First-principles data

We ran LDA on rhombohedral TiSiC<sub>2</sub> [No. 160] and found that its formation enthalpy is -0.12 eV per atom. We ran mTASK on trigonal AlIn<sub>5</sub>P<sub>4</sub>As<sub>2</sub> [No. 156] (+1.6% (0001) biaxial strain) and found that its theoretical minimum direct band gap is 1.571 eV. We ran revPBE0 on Rb2TlKH4 [Cmmm] (remark: without LO-TO splitting) and found that its top zone-centre optical mode is 768 1/cm. When rock-salt MgSe [Fm-3m] (+5.4% shear strain between [110] and [001]) is calculated with PBEsol, the energy difference ΔE with respect to the unstrained lattice is 7.946 meV/atom and the shearing stress is 2.334 GPa. When graphite (carbon) [No. 194] is calculated with rVV10, the lowest zone-center optical phonon frequency (negative if imaginary) is 55.30 1/cm. We ran RS-DDH on rhombohedral NaAg<sub>2</sub>GaCl<sub>6</sub> (sodium silver gallium chloride) [No. 146] and found that its theoretical minimum direct band gap is 4.650 eV. When SrRhZn [P4/nmm] is calculated with r²SCAN+rVV10, the formation enthalpy is -0.32 eV per atom. When rhombohedral Hf<sub>2</sub>Ta<sub>3</sub>Pt intermetallic [No. 166] is calculated with HSEsol, the volume per atom is 18.7 Å3/atom. We ran PBEsol on orthorhombic Na<sub>2</sub>AgP (sodium silver phosphide) [No. 63] (remark: doubtful) and found that its ε(0) is 19.7. We ran LAK on tetragonal VMnGa intermetallic [No. 107] (uniaxially strained by -0.75% along [001]) and found that its volume per atom is 13.0 Å3/atom. When hexagonal dipotassium disulfide [No. 194] is calculated with Hartree-Fock, the volume per atom is 34.1 Å3/atom. We ran r2SCAN on CuHg2GaTeS3 [P1] and found that its volume per atom is 24.1 Å3/atom. When monoclinic HgPb<sub>2</sub>Br<sub>4</sub> (mercury lead bromide) [No. 12] is calculated with rev-vdW-DF2 (remark: without LO-TO splitting), the top zone-centre optical mode is 122 1/cm. We ran WC on trigonal AlIn<sub>2</sub>P<sub>2</sub>As [No. 156] (remark: doubtful: it includes the strain energy of another functional's geometry) and found that its formation enthalpy is -0.30 eV per atom. When cubic Sc<sub>2</sub>RuAl intermetallic [No. 225] is calculated with RPA@r²SCAN, the formation enthalpy is -0.54 eV per atom. We ran PBEsol on TiV2SiC4 [Pmm2] and found that its polycrystalline longitudinal sound velocity is 8.548 km s⁻¹, its transverse wave speed c<sub>T</sub> in a polycrystalline solid is 4.225 km s⁻¹ and its elastic Debye temperature θ<sub>D</sub> is 628.6 K. We ran r2SCAN on trigonal AlSiP [No. 156] and found that its volume per atom is 20.5 Å3/atom. When tetragonal TaAu intermetallic [No. 129] (uniaxially strained by +1.2% along [100]) is calculated with MN12-L, the DOS near E<sub>F</sub> (about ±0.2 eV) is 0.727 states/eV per atom and the average Fermi velocity is 5.458 10⁵ m/s. We ran HSE06 on NaKSeS [P3m1] and found that its theoretical band gap E<sub>g</sub> is 1.63 eV. We ran r2SCAN on triclinic CsTaOBr3Cl [P1] and found that its formation enthalpy is -1.95 eV per atom. When orthorhombic Hg<sub>2</sub>Li<sub>2</sub>RbCsTe<sub>4</sub> [No. 35] is calculated with PBEsol, the formation enthalpy is -0.72 eV per atom. We ran TASK on Cu2ZnHfS4 [I-42m] (remark: doubtful) and found that its directional harmonic mean hole mass ⟨1/m<sub>h</sub>*⟩⁻¹ is 1.802 mₑ. When Be2Si2PSb3 [C2] is calculated with LAK, the theoretical band gap E<sub>g</sub> is 0.98 eV. When rhombohedral ordered Mg<sub>0.5</sub>Hg<sub>0.5</sub>S [No. 166] (+1% (0001) biaxial strain) is calculated with SCAN+rVV10, the energy difference ΔE with respect to the unstrained lattice is 0.944 meV/atom and the mean in-plane normal stress in the tension-positive convention is 0.759 GPa.